Crystal; Symmetry; Case; Functional; Remark; Result
ZrMoO4 (zirconium molybdenum oxide); Cmmm; (100) face, 6.7 Å film; PBEsol; -; "density of states within about 0.2 eV of the Fermi level 0.363 states/eV per atom; spin polarisation near the Fermi level 77.66 %; largest spin moment on one atom 1.076 μB"
Ag2CdS3SiTe(010) slab; Cm; 15.7 Å film; HSE06; -; calculated band gap 2.2 eV
Ta2W3S5Se5; Cm; Te substituting for Se (site 1 of 5), 1 in 15; rVV10; -; substitution energy 0.8 eV
BeCl6GeK2; R3; -; MACE-MPA-0 (machine-learned potential); doubtful: it relaxed to a cell whose proportions differ from the given one's by over 8%; "shear modulus (Hill average) 2.87 GPa; Young's modulus (Hill average) 7.81 GPa; elastic constant C11 16.30 GPa; elastic constant C12 8.86 GPa; elastic constant C13 8.17 GPa; elastic constant C33 8.40 GPa"
YbPb; P4/mmm; (110) surface, 7.5 Å film; HSE06; doubtful; density of states within about 0.2 eV of the Fermi level 0.675 states/eV per atom
karrooite (MgTi2O5); Cmcm; Ta substituting for Mg, 1 in 6; MS-B86bl; doubtful: it includes the strain energy of another functional's geometry; substitution energy 2.2 eV
GdFeO3-type lanthanum titanium trioxide; -; -; HSE06; doubtful: the cells may be in different spin or electronic states, so their differences needn't come from the stated change; density of states within about 0.4 eV of the Fermi level 0.344 states/eV per atom
Yb2O2S (ytterbium oxysulfide); P-3m1; neutral missing ytterbium atom (V_Yb), 30-atom cell; r2SCAN; -; "mean outward shift of the defect site's first shell of neighbours 0.239 Å; largest shift of a host atom 0.273 Å"
RbFeS2; C2/m; Te substituting for S (2-fold site), 1 in 20; HSE06; -; "calculated widest gap near the Fermi level 2.252 eV; calculated gap between filled and empty levels 2.252 eV; net spin moment of the cell 0.000 μB; largest spin moment on one atom 3.461 μB"
CuIrS2 (copper iridium sulfide); P21/m; -; HSE06; -; "calculated widest gap near the Fermi level 1.850 eV; calculated gap between filled and empty levels 1.850 eV"
YInSe3 (yttrium indium selenide); R3m; arsenic on the selenium site (As_Se) (next to 1 In), 1 in 21; rVV10; -; substitution energy 2.1 eV
Rb2CuAuCl6 (rubidium copper gold chloride); I4/mmm; (100) face, 10.5 Å film; HSE06; -; calculated band gap 1.6 eV
Pb4SSe4Sn(100) slab; I4/m; 9.5 Å film; HSE06; -; calculated smallest direct gap 1.384 eV
MgAuP; P3m1; -; MACE-MPA-0 (machine-learned potential); -; "shear modulus (Hill average) 16.52 GPa; Young's modulus (Hill average) 46.00 GPa; elastic constant C11 106.2 GPa; elastic constant C12 72.84 GPa; elastic constant C13 41.36 GPa; elastic constant C33 120.7 GPa"
PdRh2Se4; I41/amd; neutral Rh vacancy, 28-atom cell; LDA; -; density of states within about 0.4 eV of the Fermi level 0.596 states/eV per atom
Ag-Al compound Ag2Al; C2/m; (100) face, 4.9 Å film; r2SCAN; -; calculated band gap 0.0 eV
CaLa2Zn; P4mm; (110) surface, 7.7 Å film; rev-vdW-DF2; doubtful: it includes the strain energy of another functional's geometry; surface energy 0.8 J/m²
Au4Ag5; I4/mmm; (100) surface, 8.6 Å film; LDA; -; work function 4.8 eV
Ag2AlBSe4; I-4; (100) surface, 11.5 Å film; mBEEF; -; ionization potential 5.9 eV
InGaZnO4; R3m; V substituting for In, 1 in 4; r2SCAN+rVV10; -; "net spin moment of the cell 2 μB; largest spin moment on one atom 1.681 μB"
Y-Mn-Fe compound YMn8Fe4; Immm; -; r2SCAN; doubtful; "density of states within about 0.4 eV of the Fermi level 0.746 states/eV per atom; spin polarisation near the Fermi level -6.10 %; largest spin moment on one atom 3.752 μB"
CdSn4Se5 (cadmium tin selenide); I4/mmm; -; PBEsol; -; lowest optical phonon at the zone centre (negative if imaginary) 11.78 cm⁻¹
Li4CaSb2 (lithium calcium antimonide); R-3m; -; r2SCAN; -; hole mass (harmonic mean over directions) 0.297 m_e
Mo2CuAl9; P312; neutral C interstitial, 36-atom cell; PBEsol; -; density of states within about 0.4 eV of the Fermi level 0.356 states/eV per atom